Simulation summary

Q: What does PET-OMat-S+D3(BJ) (machine-learned potential) give for alpha-Zn3P2 (P42/nmc) (+1% biaxial strain in the (001) plane)?
A: The energy relative to the unstrained cell is 1.169 meV/atom and the mean in-plane stress, positive in tension is 1.019 GPa.

Task: estimate the r²SCAN result for ScAlO3 (R3c).
Answer: hole mass (harmonic mean over directions) 1.112 m_e